compound & symmetry & method & result \\
\hline
Y2Co & C2/m & DFT (r2SCAN) & shortest Y–Co distance 2.83 Å \\
tetragonal Ba$_{3}$TaNb$_{4}$O$_{15}$ & P4/mbm, tetragonal & DFT (r2SCAN) & shortest Nb–O distance 1.97 Å; shortest Ta–O distance 1.97 Å; shortest Ba–O distance 2.81 Å \\
monoclinic AuLa₆NPt₂ & P2₁/c & DFT (r2SCAN) & shortest La–N distance 2.49 Å; shortest La–Pt distance 2.93 Å; shortest La–Au distance 2.98 Å \\
CsNa2Fe3(P2O7)2Cl & C2/c & r2SCAN+U & shortest P–O distance 1.51 Å; shortest Fe–O distance 1.95 Å; shortest Na–O distance 2.35 Å; shortest Fe–Cl distance 2.49 Å; shortest Cs–O distance 3.19 Å \\
tetragonal ZrCu$_{4}$Ge$_{2}$ & P4$_{2}$/mnm, tetragonal & DFT (r2SCAN) & shortest Cu–Ge distance 2.41 Å; shortest Zr–Ge distance 2.89 Å \\
monoclinic Ra$_{2}$N$_{2}$Br & C2/c, monoclinic & r2SCAN+rVV10 & shortest N–N distance 1.29 Å; shortest Ra–N distance 2.62 Å; shortest Ra–Br distance 3.48 Å \\
K2S2 & P63/mmc & r2SCAN+rVV10 & shortest S–S distance 2.15 Å; shortest K–S distance 3.10 Å \\
orthorhombic Rb$_{2}$As$_{3}$ & Fmmm, orthorhombic & r2SCAN+rVV10 & shortest As–As distance 2.39 Å; shortest Rb–As distance 3.57 Å \\
CoGaSn & F-43m & DFT (r2SCAN) & shortest Co–Ga distance 2.54 Å; shortest Co–Sn distance 2.54 Å \\
hexagonal La$_{2}$IrGe$_{3}$ & P6/mmm, hexagonal & DFT (r2SCAN) & shortest Ir–Ge distance 2.44 Å; shortest La–Ge distance 3.28 Å \\
monoclinic Tl$_{4}$PaS$_{4}$ & C2/m, monoclinic & r2SCAN+rVV10 & shortest Pa–S distance 2.71 Å; shortest Tl–S distance 2.90 Å \\
tetragonal KTl(HF$_{2}$)$_{2}$ & I422, tetragonal & DFT (r2SCAN) & shortest H–F distance 1.14 Å; shortest K–F distance 2.83 Å; shortest Tl–F distance 2.83 Å \\
Li5VO4F & Cc & r2SCAN+U & shortest V–O distance 1.77 Å; shortest Li–O distance 1.90 Å; shortest Li–F distance 1.93 Å \\
orthorhombic TlCe$_{2}$Se$_{6}$ & Immm, orthorhombic & r2SCAN+rVV10 & shortest Se–Se distance 2.36 Å; shortest Ce–Se distance 2.93 Å; shortest Tl–Se distance 3.40 Å \\
orthorhombic K$_{2}$AgNbTe$_{4}$ & Fddd, orthorhombic & r2SCAN+rVV10 & shortest Nb–Te distance 2.63 Å; shortest Ag–Te distance 2.79 Å; shortest K–Te distance 3.64 Å \\
orthorhombic SrCaHf$_{2}$O$_{6}$ & Imm2, orthorhombic & DFT (r2SCAN) & shortest Hf–O distance 2.07 Å; shortest Ca–O distance 2.38 Å; shortest Sr–O distance 2.44 Å \\